Calculated properties

r2SCAN meta-GGA run on Mo₂Hf₂N (P4/nmm) finished: total magnetic moment per atom = 0.00 Bohr magnetons per atom
r2SCAN meta-GGA run on Ti₂HfO₆ (Pbcn) finished: mass density = 6.52 g/cm³, signed distance to the hull of all other phases (positive above) = 9 meV per atom, cohesive energy Ec = 7.12 eV atom⁻¹